Simulation summary

Task: estimate the RPBE result for the (0 0 1) face of LaNdPt2CdSnGe2 (No. 71).
Answer: hydrogen adsorption energy calculated with the RPBE functional -0.21 eV, CH3 adsorption energy using the revised PBE functional of Hammer, Hansen and Nørskov 0.76 eV and RPBE adsorption energy difference ΔE_H − ΔE_CH3 -0.97 eV

Task: estimate the RPBE result for the (1 1 0) face of LaCoSi2 (No. 63).
Answer: hydrogen adsorption energy calculated with the RPBE functional -0.30 eV

Task: estimate the RPBE result for the (1 0 1) face of YbPtAl (No. 62).
Answer: hydrogen adsorption energy calculated with the RPBE functional -0.31 eV

Task: estimate the RPBE result for the (1 0 1) face of YPdGa (No. 62).
Answer: hydrogen adsorption energy calculated with the RPBE functional -0.42 eV

Q: What does RPBE give for the (0 1 1) face of TcNi3Ge4 (No. 6)?
A: The hydrogen adsorption energy calculated with the RPBE functional is -0.36 eV.

Q: What does RPBE give for the (111) surface of MgPdSn (F-43m) (remark: relaxed again to a volume 11% larger than its try's)?
A: The hydrogen adsorption energy calculated with the RPBE functional is -0.10 eV, the CO adsorption energy using the revised PBE functional of Hammer, Hansen and Nørskov is -0.79 eV and the RPBE adsorption energy difference ΔE_H − ΔE_CO is 0.69 eV.

Task: estimate the RPBE result for the (110) surface of NiIn2 (I4/mcm).
Answer: hydrogen adsorption energy calculated with the RPBE functional 0.06 eV, CO adsorption energy using the revised PBE functional of Hammer, Hansen and Nørskov -0.66 eV and RPBE adsorption energy difference ΔE_H − ΔE_CO 0.72 eV

Q: What does RPBE give for the (11-20) face of MgPdAu4Zn4 (No. 166)?
A: The hydrogen adsorption energy calculated with the RPBE functional is 0.16 eV, the CO adsorption energy using the revised PBE functional of Hammer, Hansen and Nørskov is -0.55 eV and the RPBE adsorption energy difference ΔE_H − ΔE_CO is 0.71 eV.

Task: estimate the RPBE result for the (0 0 1) face of NdNi2GeSi (No. 107).
Answer: hydrogen adsorption energy calculated with the RPBE functional -0.05 eV, nitrogen adsorption energy calculated with the RPBE functional -0.81 eV and hydrogen adsorption energy minus nitrogen adsorption energy calculated with the RPBE functional 0.76 eV

Q: What does RPBE give for the (101) surface of VFeAs2 (Pmn21)?
A: The hydrogen adsorption energy calculated with the RPBE functional is -0.12 eV, the sulfur adsorption energy calculated with the RPBE functional is -0.93 eV and the hydrogen adsorption energy minus sulfur adsorption energy calculated with the RPBE functional is 0.82 eV.

Task: estimate the RPBE result for the (1 1 0) face of CuS (No. 216).
Answer: hydrogen adsorption energy calculated with the RPBE functional -0.49 eV

Task: estimate the RPBE result for the (001) surface of LaCuBiSb (P4/nmm).
Answer: hydrogen adsorption energy calculated with the RPBE functional -0.09 eV, CH3 adsorption energy using the revised PBE functional of Hammer, Hansen and Nørskov 0.65 eV and RPBE adsorption energy difference ΔE_H − ΔE_CH3 -0.75 eV